[rev-vdW-DF2] CH2CHCH adsorbed on Al/Co-terminated CoAl(110): d_min(C–Co), adsorbate C to surface Co = 1.89 angstrom, d_min(C–Al), adsorbate C to surface Al = 2.21 angstrom, longest carbon-hydrogen bond length in the adsorbate = 1.12 angstrom, longest C–C bond in the adsorbed species = 1.46 angstrom
[r2SCAN+rVV10] 3-hexyne adsorbed on bare Co(0001), not dissociated, surface concentration 0.68E14 cm-2: d_min(C_ads-Co_surf) = 2.03 angstrom, largest Δd(C-C) on adsorption = 0.182 angstrom
[rev-vdW-DF2] SiI3CH2CHCH2* on Si-terminated CoSi2(111): d_min(C–Co), adsorbate C to surface Co = 2.10 angstrom, d_min(C–Si), adsorbate C to surface Si = 2.12 angstrom, longest C–C bond in the adsorbed species = 1.52 angstrom, r(C–Si) within the adsorbate = 1.88 angstrom, longest silicon-iodine bond length in the adsorbate = 2.47 angstrom
[rev-vdW-DF2] SiCl2CH2CHCH2 adsorbed on Co/Si-terminated CoSi(100): d_min(C–Co), adsorbate C to surface Co = 2.02 angstrom, d_min(Si–Co), adsorbate Si to surface Co = 2.23 angstrom, longest C–C bond in the adsorbed species = 1.52 angstrom, r(C–Si) within the adsorbate = 1.91 angstrom, longest silicon-chlorine bond length in the adsorbate = 2.12 angstrom